Q: What does PET-OMat-S (machine-learned potential) give for the neutral V_{Al} defect in In3Al2N5 (space group Imm2, no. 44) (30-atom host supercell, chemical potentials taken from the elemental phases)?
A: The formation energy is 8.61 eV.